Formula & Space group & Case & Method & Mean outward shift of the defect site's first shell of neighbours [Å] & Largest shift of a host atom [Å] \\
\hline
Hg & P6/mmm & neutral Hg vacancy (11-fold site), supercell of 27 atoms & PBEsol & -0.198 & 1.251 \\
ZrSiC₂ & P6₃mc & neutral C vacancy (4-fold site), supercell of 32 atoms & PBEsol & -0.041 & 0.092 \\
Mn₂O₃ & Ia3̄ & neutral Mn vacancy (site 1 of 2), supercell of 40 atoms & PBEsol & 0.314 & 0.372 \\
CrPS4 & C2/m & neutral Cr vacancy, 36-atom cell & r²SCAN+rVV10 & 0.083 & 0.267 \\
ordered Ga₀.₇₅Al₀.₂₅P₀.₅As₀.₅ & R3m & neutral Ga-on-Al antisite defect, supercell of 32 atoms & PBE & 0.007 & 0.008 \\
LiMg₃Ag₄ & Im3̄m & neutral Mg vacancy, supercell of 32 atoms & PBE & -0.103 & 0.107 \\
brucite H₂MgO₂ & P3̄m1 & neutral H vacancy, supercell of 45 atoms & r²SCAN+rVV10 & 0.057 & 0.337 \\
ferroelectric LiTaO3 & R3c & neutral Ta vacancy, 40-atom cell & PBE & 0.268 & 0.862 \\
ordered K₀.₅Rb₀.₅Au & Fm3̄m & neutral Rb vacancy, supercell of 32 atoms & r²SCAN & 0.120 & 0.207 \\
Ta₅Si₃ & Fmmm & neutral Ta vacancy (4-fold site), supercell of 32 atoms & LDA & -0.208 & 0.210 \\
ordered In₀.₅Ga₀.₅S & P6̄m2 & neutral In vacancy, supercell of 32 atoms & PBE+D3(BJ) & -0.792 & 1.348 \\
GaAl₂Sb₃ & Cm & neutral Ga vacancy, supercell of 36 atoms & PBEsol & -0.315 & 0.382 \\
ordered Sn₀.₅Ge₀.₂₅Si₀.₂₅O₂ & Cmm2 & neutral O vacancy (site 1 of 4), supercell of 24 atoms & PBEsol & -0.141 & 0.501 \\
CoAl & P213 & neutral Co-on-Al antisite, 32-atom cell & PBE & -0.031 & 0.079 \\
ordered GaP₀.₅As₀.₅ & Cm & neutral As vacancy (site 2 of 2), supercell of 32 atoms & r²SCAN & -0.179 & 0.546 \\
PtCo₂Si₆ & Immm & neutral Co vacancy, supercell of 36 atoms & PBE & -0.062 & 0.128 \\